Computed values

r²SCAN molecular dynamics predicts that one impact of a neutral 6.8 eV Xe atom on clean Pt(111) surface (incident at 30° from the normal, on a line that passes 1.38 Å from Pt at the top and 1.69 Å from Pt at the top, slab at 0 K, depths below the host's highest atom, negative above it) (remark: one trajectory, not a mean) has an instantaneous projectile kinetic energy (t = 118.7 fs) of 1.63 eV, an instantaneous projectile kinetic energy (t = 154.7 fs) of 2.32 eV, an instantaneous projectile kinetic energy (t = 190.7 fs) of 2.64 eV, an instantaneous projectile kinetic energy (t = 226.7 fs) of 2.72 eV, an instantaneous projectile kinetic energy (t = 298.7 fs) of 2.62 eV and an instantaneous projectile kinetic energy (t = 334.7 fs) of 2.58 eV.
r²SCAN molecular dynamics gives one impact of a neutral 25 eV Ar atom on initially bare Si(100), with buckled dimers (p(2×2)), after adding 13.5 F per nm² (incident along the normal, on a line that passes 1.99 Å from F 0.9 Å above the top and 1.23 Å from F 0.2 Å below the top, slab at 0 K, depths below the host's highest atom, negative above it) (remark: one trajectory, not a mean) an instantaneous projectile kinetic energy (t = 1.2 fs) of 25.02 eV, an instantaneous projectile kinetic energy (t = 7.1 fs) of 24.98 eV, an instantaneous projectile kinetic energy (t = 13 fs) of 24.61 eV, an instantaneous projectile kinetic energy (t = 19 fs) of 23.04 eV, an instantaneous projectile kinetic energy (t = 25.4 fs) of 18.66 eV and an instantaneous projectile kinetic energy (t = 28.2 fs) of 16.41 eV.
r²SCAN molecular dynamics predicts that one impact of a neutral 5 eV Ar atom on graphite cut parallel to the (0001) plane (incident at 60° from the normal, on a line that passes 1.42 Å from C at the top and 1.17 Å from C at the top, slab at 0 K, at the moment of the greatest force on the projectile) (remark: the total energy wasn't well conserved; one trajectory, not a mean) has a kinetic energy of the projectile of 3.67 eV.
r²SCAN molecular dynamics predicts that one impact of a neutral 25 eV He atom on clean W(100) surface (incident along the normal, on a line that passes 1.46 Å from W at the top and 1.59 Å from W at the top, slab at 0 K, depths below the host's highest atom, negative above it) (remark: one trajectory, not a mean) has an instantaneous projectile kinetic energy (t = 12.5 fs) of 11.52 eV, an instantaneous projectile kinetic energy (t = 15.7 fs) of 14.62 eV, an instantaneous projectile kinetic energy (t = 34.3 fs) of 12.29 eV, an instantaneous projectile kinetic energy (t = 44.2 fs) of 0.75 eV, an instantaneous projectile kinetic energy (t = 52.7 fs) of 12.23 eV and an instantaneous projectile kinetic energy (t = 78.7 fs) of 9.86 eV.
r²SCAN molecular dynamics gives one impact of a neutral 25 eV Cl atom on rearranged form of amorphous SiO2 with F (incident along the normal, on a line that passes 0.56 Å from F 1.4 Å below the top and 0.92 Å from Si 2.3 Å below the top, slab at 0 K, depths below the host's highest atom, negative above it) (remark: one trajectory, not a mean; a learned potential made the glass) an instantaneous projectile kinetic energy (t = 39.7 fs) of 2.29 eV, an instantaneous projectile kinetic energy (t = 60.7 fs) of 0.96 eV, an instantaneous projectile kinetic energy (t = 102.2 fs) of 0.48 eV, an instantaneous projectile kinetic energy (t = 140.7 fs) of 0.88 eV, an instantaneous projectile kinetic energy (t = 176.7 fs) of 0.44 eV and an instantaneous projectile kinetic energy (t = 218.7 fs) of 0.21 eV.
r²SCAN molecular dynamics gives one impact of a neutral 15 eV Ar atom on bare monoclinic HfO₂(-111) slab (incident along the normal, aimed at a point 0.1 Å from the middle of the widest gap between the top atoms, on a line that passes 0.30 Å from O 2.0 Å below the top and 1.78 Å from Hf 1.5 Å below the top, slab at 0 K, depths below the host's highest atom, negative above it) (remark: one trajectory, not a mean) an instantaneous projectile kinetic energy (t = 50.9 fs) of 0.56 eV, an instantaneous projectile kinetic energy (t = 69.4 fs) of 4.79 eV, an instantaneous projectile kinetic energy (t = 82 fs) of 6.43 eV, an instantaneous projectile kinetic energy (t = 93.4 fs) of 7.17 eV, an instantaneous projectile kinetic energy (t = 104.3 fs) of 7.42 eV and an instantaneous projectile kinetic energy (t = 115.1 fs) of 7.46 eV.